Cu2ZrS3 [P21/m] was studied in vdW-DF3-opt2, where its hole eff. mass (directional harmonic avg.) equals 0.938 m_e. AgBi3O6 [P2/m] was studied in r²SCAN, where its hole eff. mass (directional harmonic avg.) equals 2.665 m_e.